Computed values

amorphous In-Ga-Zn oxide (In:Ga:Zn = 2:1:2), O atom (bonded to 3 In and 1 Zn; 3.31 Å from the defect) at interstitial H (charge -1; as H on metal; nearest metals Zn at 1.6 Å, In at 1.9 Å, Ga at 3.4 Å, Zn at 3.5 Å and Zn at 3.5 Å) by LAK on r²SCAN geometries (remark: such values missed their lab check; a learned potential made the glass; usually not the lowest form at this charge) → ¹⁷O QCC (C_Q) -2.46 MHz
indium gallium oxide (amorphous, 2 In per 1 Ga), O atom (bonded to 3 In and 1 Ga; 3.71 Å from the defect) at interstitial H (charge -1; as a hydroxyl; nearest metals In at 2.8 Å, In at 2.8 Å, In at 3.0 Å, In at 3.0 Å and In at 3.2 Å) by LAK on r²SCAN geometries (remark: such values missed their lab check; a learned potential made the glass; metals trap two of the electrons, and in HSE06 such forms are almost never as stable as charge +1; includes a lasting rearrangement of the glass) → ¹⁷O QCC (C_Q) 1.16 MHz
amorphous In-Ga-Zn-O (In:Ga:Zn = 1:4:1), O atom (bonded to 2 Ga and 1 Zn at 1.84 to 1.96 Å), non-defective cell, melt-quench realization 7 by LAK on r²SCAN geometries (remark: such values missed their lab check; a learned potential made the glass; the sign means little, as η is near 1) → ¹⁷O QCC (C_Q) -3.30 MHz
amorphous In-Ga-Zn-O (In:Ga:Zn = 1:3:2), O atom (bonded to 1 In and 2 Ga at 1.83 to 2.09 Å), non-defective cell, melt-quench realization 6 by LAK on r²SCAN geometries (remark: such values missed their lab check; a learned potential made the glass) → ¹⁷O QCC (C_Q) 4.85 MHz
amorphous In-Ga-Zn-O (In:Ga:Zn = 3:2:1), O atom (bonded to 3 In and 1 Zn; 2.78 Å from the defect) at an O vacancy with one H 3.5 Å away (charge -1; as H on metal; the missing O was bonded to 1 Ga and 3 Zn; the metals nearest to the vacant site are Zn at 1.5 Å, Ga at 1.7 Å, Zn at 2.0 Å, In at 3.3 Å and Ga at 3.5 Å) by LAK on r²SCAN geometries (remark: such values missed their lab check; a learned potential made the glass; metals trap two of the electrons, and in HSE06 such forms are almost never as stable as charge +1; the sign means little, as η is near 1) → ¹⁷O QCC (C_Q) 1.63 MHz
amorphous In-Ga-Zn-O (In:Ga:Zn = 1:3:6), O atom (bonded to 2 Ga and 1 Zn; 3.42 Å from the defect) at an O vacancy with one H 3.7 Å away (charge -1; as H on metal; the missing O was bonded to 1 Ga and 3 Zn; the metals nearest to the vacant site are Ga at 1.3 Å, Ga at 1.7 Å, Zn at 2.3 Å, Zn at 3.3 Å and Zn at 3.4 Å) by HSE06 on r²SCAN geometries (remark: such values missed their lab check; a learned potential made the glass; metals trap two of the electrons, and in HSE06 such forms are almost never as stable as charge +1) → ¹⁷O QCC (C_Q) 5.95 MHz
amorphous In-Ga-Zn oxide (In:Ga:Zn = 3:1:1), O atom (bonded to 1 In and 2 Ga; 2.43 Å from the defect) at an O vacancy (charge +2; the missing O was bonded to 1 In, 1 Ga and 1 Zn; nearest metals In at 2.1 Å, Ga at 2.1 Å, Zn at 2.4 Å, In at 3.2 Å and Ga at 3.3 Å) by HSE06 on r²SCAN geometries (remark: such values missed their lab check; a learned potential made the glass) → ¹⁷O QCC (C_Q) 5.87 MHz
amorphous In-Ga-Zn-O (In:Ga:Zn = 10:1:1), O atom (bonded to 2 In and 1 Ga; 2.59 Å from the defect) at interstitial H (charge -1; as a hydroxyl; nearest metals Zn at 2.5 Å, In at 2.6 Å, In at 2.8 Å, In at 2.9 Å and In at 3.3 Å) by r2SCAN (remark: such values missed their lab check; a learned potential made the glass; it may ionize in a larger cell; metals trap two of the electrons, and in HSE06 such forms are almost never as stable as charge +1) → ¹⁷O QCC (C_Q) 4.91 MHz, asymmetry parameter η of the electric field gradient tensor 0.74